Hf₂ZrVMn₂Si₄ (#8) (+1.6% strain applied along the [010] axis) was studied in DFT (r2SCAN), where its lattice parameter along the a axis equals 9.501 angstrom, its length of lattice vector b equals 3.971 angstrom, its c-axis length equals 9.240 angstrom, its ρ_calc equals 7.835 g/cm³, its average distance from each atom to its closest neighbor equals 2.435 angstrom and its minimum first-shell coordination distance d_min of Mn equals 2.229 angstrom.
Within MS2, La₃SnN₂ (#139) is found to have a calculated band-gap energy of 0.0 eV.
Hf₂V₃Os (#166) was studied in DFT (r2SCAN) (remark: doubtful: two programs disagree under PBEsol), where its refractive index n (λ = 589 nm) equals 3.649, its 589 nm extinction coefficient equals 4.759 and its 193 nm extinction coefficient equals 2.491.
Hf₂N₂Se (#194) (+1.6% (0001) biaxial strain) was studied in PET-OMat-S (machine-learned potential), where its volume equals 15 Å^3/atom.
Within DFT-PBEsol, HfPtO4 (I41md) (remark: doubtful) is found to have an average ε_∞ of 7.429 and a static refractive index n(0) averaged over directions of 2.726.
RhGe₄ (#152) was studied in DFT-PBEsol, where its formation energy equals -0.3 eV atom⁻¹.
Within MACE-MPA-0 (machine-learned potential), Ni₂SiGe (#225) (pressurized to 12 GPa) (remark: without LO-TO splitting) is found to have a maximum zone-center phonon frequency (no LO-TO splitting) of 267 cm^-1.
Within rev-vdW-DF2, V₂Pt₃S₄Se₆ (#156) (+1.5% biaxial strain in (0001), no Poisson relaxation) is found to have a near-Fermi-level density of states (DOS, window half-width ≈ 0.4 eV) of 0.501 states/eV per atom, a spin polarization ratio near the Fermi energy of 67.17 %, a maximum site-projected spin moment of 1.376 μB, an E(ε) − E(0) of 4.741 meV/atom and an avg. in-plane stress (+ = tension) of 2.477 GPa.
Within DFT-PBEsol, Nb₂MnSe₄ (#12) (AFM, alternating (010) planes) is found to have a near-Fermi-level density of states (DOS, window half-width ≈ 0.4 eV) of 0.475 states/eV per atom, a maximum site-projected spin moment of 3.678 μB and a total energy relative to the ferromagnetically initialized calculation of -23.26 meV per Mn atom.
Sc₂InN (#166) was studied in SevenNet-0 (machine-learned potential), where its shear modulus (VRH average) equals 44.45 GPa, its Hill Young's modulus E_H equals 120.2 GPa, its c11 equals 216.4 GPa, its c12 equals 118.5 GPa, its c13 equals 94.04 GPa and its c33 equals 181.3 GPa.
Y₂C₃N₆ (#12) (+2.4% biaxial strain in (001), no Poisson relaxation) was studied in DFT (r2SCAN), where its electron effective mass equals 0.80 m₀.
Within DFT-PBEsol, MnNi5Ga6 (Immm) (remark: not the ground state) is found to have a magnetic moment of 0.2 μB/atom.
V₃Fe₄Ga (#47) was studied in DFT-PBEsol, where its shear modulus (VRH average) equals 92.06 GPa, its Hill Young's modulus E_H equals 245.1 GPa, its Hill-averaged Poisson ratio equals 0.331, its longitudinal sound velocity v_l (polycrystalline) equals 6.685 km s⁻¹, its v_t (polycrystal) equals 3.360 km s⁻¹ and its θ_D from elastic constants equals 499.2 K.
Within DFT-PBEsol, V₉Se₈ (#1) is found to have a volume of 16 Å^3/atom.
Within MACE-MPA-0 (machine-learned potential), Ba₆Sr₅CaMg₄ (#12) (-1% (010) biaxial strain) is found to have a volume of 48 Å^3/atom.
Hf₂SnSe₆ (#12) (strained +3.6% in shear between [010] and [100]) was studied in r2SCAN+rVV10, where its E(ε) − E(0) equals 2.324 meV/atom and its shear component of the stress tensor equals 0.786 GPa.
SrCu2SiTe4 (I222) was studied in DFT (r2SCAN), where its volume equals 30 Å^3/atom.
W₄Cr₃ (#166) was studied in DFT-PBEsol, where its c33 equals 464.0 GPa, its c44 equals 150.0 GPa, its Hill-averaged Poisson ratio equals 0.303, its longitudinal sound velocity v_l (polycrystalline) equals 5.585 km s⁻¹, its v_t (polycrystal) equals 2.968 km s⁻¹ and its θ_D from elastic constants equals 410.5 K.
FeCo2Sn (P4/mmm) was studied in PBEsol+DMFT, where its largest lasting magnetic moment of any d shell in the paramagnetic regime equals 2.538 μB and its maximum instantaneous local moment of a d shell equals 2.732 μB.
Within DFT (LDA), wurtzite cadmium oxide (#186) (+1% strain applied along the [112̄0] axis) is found to have an E(ε) − E(0) of 0.191 meV/atom and a uniaxial tensile stress (negative in compression) of 0.409 GPa.
TiTaW4 (F-43m) was studied in rev-vdW-DF2, where its calculated band-gap energy equals 0.0 eV.
LuMoN₂ (#166) was studied in PET-OMAD-S (machine-learned potential) (remark: without LO-TO splitting), where its maximum zone-center phonon frequency (no LO-TO splitting) equals 626 cm^-1.
Within GW (G0W0@r2SCAN), TlGaF₆ (#148) is found to have a calculated band-gap energy of 6.0 eV.
Pd₅Cu (#123) was studied in DFT-PBEsol, where its near-Fermi-level density of states (DOS, window half-width ≈ 0.2 eV) equals 1.705 states/eV per atom.
Within MACE-MPA-0 (machine-learned potential), Y₅Pt₄ (#12) is found to have a lowest zone-center optical phonon frequency (negative if imaginary) of 48.61 cm^-1.
orthorhombic BeSiN2 (Pna21) (-0.8% uniaxial strain along [010]) was studied in DFT-PBEsol, where its E(ε) − E(0) equals 0.755 meV/atom and its uniaxial tensile stress (negative in compression) equals -3.483 GPa.
Sr₃Rh₇Cu₂ (#166) (pressurized to 10 GPa) was studied in PET-OMat-S (machine-learned potential), where its volume equals 17 Å^3/atom.
Within rVV10, Sc₂Re₂BC₂ (#1) is found to have a near-Fermi-level density of states (DOS, window half-width ≈ 0.4 eV) of 0.406 states/eV per atom.
In₂Al₆As₇P (#156) was studied in DFT-PBEsol, where its directionally averaged hole effective mass (harmonic mean) equals 0.238 m₀.
Ti₅Al₃ (#65) was studied in PET-OMAD-S (machine-learned potential), where its lowest zone-center optical phonon frequency (negative if imaginary) equals 122.9 cm^-1.
CdSnSTe (#1) was studied in PET-OMat-S (machine-learned potential), where its shear modulus (VRH average) equals 8.09 GPa, its Hill Young's modulus E_H equals 21.25 GPa, its maximum zone-centre vibrational frequency of the computational cell equals 250.5 cm^-1, its ΔE vs. P21/m order equals 3.686 meV/atom, its Hill-averaged Poisson ratio equals 0.313 and its longitudinal sound velocity v_l (polycrystalline) equals 2.260 km s⁻¹.
In experiments on Al (Fm-3m), the shear modulus is 27 GPa (99.5% pure), the Young's modulus is 72 GPa (pure, soft) and the Poisson's ratio is 0.33 (cast). Within WC, Al (Fm-3m) is found to have a near-Fermi-level density of states (DOS, window half-width ≈ 0.2 eV) of 0.412 states/eV per atom, an average band velocity magnitude at E_F of 14.30 10⁵ m/s, a shear modulus (VRH average) of 29.98 GPa, a Hill Young's modulus E_H of 79.99 GPa, a ΔE (vs. Pm3̄n phase) of -77.90 meV/atom and a Hill-averaged Poisson ratio of 0.334.